Simulation summary

compound  symmetry  system  theory  remark  result
hexagonal Dy₂O₃  -  N interstitial (Nᵢ)  r2SCAN, against HSE06's band edges  4f levels left out  donor ionization energy ΔED from the conduction band edge 3.91 eV; energy of the defect's acceptor level (E_VBM = 0) 2.62 eV; energy separation between the deepest defect level and the nearest band edge 2.62 eV
ZnHfN₂  P3m1, No. 156  Cu interstitial (Cuᵢ)  r2SCAN, against HSE06's band edges  -  donor ionization energy ΔED from the conduction band edge 0.28 eV; energy of the defect's acceptor level (E_VBM = 0) 3.18 eV; energy separation between the deepest defect level and the nearest band edge 0.28 eV
Ta₂W₂O₁₁  R3̄m, No. 166  Cl atom occupying an O lattice site (Cl_{O})  r2SCAN+rVV10, against HSE06's band edges  -  donor ionization energy ΔED from the conduction band edge 0.72 eV; energy separation between the deepest defect level and the nearest band edge 0.72 eV
Mg₂CdSeS₂  Cmc2₁, No. 36  As atom occupying a Se lattice site (As_{Se})  r2SCAN+rVV10, against HSE06's band edges  -  donor ionization energy ΔED from the conduction band edge 2.70 eV; energy of the defect's acceptor level (E_VBM = 0) 1.50 eV; energy separation between the deepest defect level and the nearest band edge 1.50 eV
β-CdP2  P43212  interstitial Co  r2SCAN, against HSE06's band edges  -  donor ionization energy ΔED from the conduction band edge 1.44 eV; energy of the defect's acceptor level (E_VBM = 0) 1.79 eV; energy separation between the deepest defect level and the nearest band edge 0.70 eV
Sc₂S₃  Fddd, No. 70  Mg atom occupying a Sc lattice site (Mg_{Sc})  r2SCAN, against HSE06's band edges  -  donor ionization energy ΔED from the conduction band edge 1.80 eV; energy of the defect's acceptor level (E_VBM = 0) 0.20 eV; energy separation between the deepest defect level and the nearest band edge 0.20 eV; peak emission energy Eem of the defect 1.24 eV; classical carrier capture barrier ΔEb 0.71 eV
10H-SiC  P3m1, No. 156  Cu atom occupying a Si lattice site (Cu_{Si})  r2SCAN, against HSE06's band edges  -  donor ionization energy ΔED from the conduction band edge 2.43 eV; energy of the defect's acceptor level (E_VBM = 0) 1.45 eV; energy separation between the deepest defect level and the nearest band edge 1.45 eV
alpha-As₄S₄  -  Cl interstitial (Clᵢ)  r2SCAN+rVV10, against HSE06's band edges  -  donor ionization energy ΔED from the conduction band edge 1.29 eV; energy of the defect's acceptor level (E_VBM = 0) 0.96 eV; energy separation between the deepest defect level and the nearest band edge 0.96 eV